DFT results

According to r2SCAN, the RhAl(110)/O-terminated α-quartz SiO2(0001) coincidence interface with Si substituted on Al sites (most favorable segregation site, 1 solute per 1.25 nm², supercell with 10:6 surface cells, rotation angle 0°, in-plane strains in SiO2 of 0.9% and -1.1%) (remark: an idealized interface, with no sites tried inside the SiO2; the partner has distorted) has a solute-to-nearest-O distance for the Si solute of 1.69 angstrom, a Bader charge on the Si solute atom of 1.29 e and an atomic volume of the Si solute (Voronoi) of 12.4 Å³.